wurtzite magnesium telluride
functional: HSE06
formation energy: -1.04 eV per atom
lab value: formation enthalpy -209.3 kJ/mol (wurtzite, 298 K)

Pt4Bi3Sb5 in R3, rhombohedral
functional: PBEsol
D_calc: 11.86 g/cc
total DOS at the Fermi energy: 0.19 per eV per atom

SrRh in Cmcm, orthorhombic
functional: r2SCAN
theoretical bandgap energy: 0.00 eV

B5C2N5 in P-1, (001) surface
functional: r2SCAN
surface energy σ: 0.05 J/m^2

Nb6I13F in C2221, orthorhombic, (021) surface plane
functional: r²SCAN+rVV10
surface energy σ: 0.19 J/m^2

Fe8Ga in I4/mmm, (001) surface
functional: r2SCAN
surface energy σ: 2.24 J/m^2

TlReO4 in Pbcn
functional: r²SCAN+rVV10
bulk modulus B: 25 GPa
lab value: TlReO4 (phase not stated): bulk modulus 26 GPa

Sc2HfGe4Se9 in P-1, triclinic
functional: r²SCAN+rVV10
formation energy: -0.96 eV per atom

Fe6Si2P in P-62m, hexagonal
functional: r2SCAN
D_calc: 6.89 g/cc
energy above the convex hull of competing phases: 11 meV/atom
E_coh per atom: 4.79 eV per atom
total DOS at the Fermi energy: 0.49 per eV per atom

TlAgHg2S4 in Pmn21, orthorhombic
functional: r²SCAN+rVV10
magnetic moment per atom: 0.00 μB/atom

RbSm2CuS4 in Cmcm, orthorhombic
functional: r²SCAN+rVV10
formation energy: -1.92 eV per atom

ilmenite-type lithium metaarsenate, H_i defect
functional: the study of a defect in DD-RSH-CAM (with r²SCAN+rVV10's lattice and size correction)
interstitial H donor level below the CBM (DD-RSH-CAM): 2.13 eV
EA − E_VBM of the defect (DD-RSH-CAM): 6.04 eV
DD-RSH-CAM depth of the defect's deepest level from the nearer band edge: 2.13 eV
DD-RSH-CAM formation energy of H_i⁺ at the VBM referenced to H2 gas: -3.90 eV